First-principles data

compound & symmetry & case & theory & magnetic-ion contribution to the states at the poorer edge of that gap [%] \\
\hline
SrNi$_2$O$_4$ & P2$_1$/m & double counting: following, kelvin: 600 & PBEsol+DMFT at 600 K & 0.00 \\
MnTi$_2$O$_4$ & P4$_1$ & double counting: following, bands: pbesol, kelvin: 600 & PBEsol+DMFT at 600 K & 0.00 \\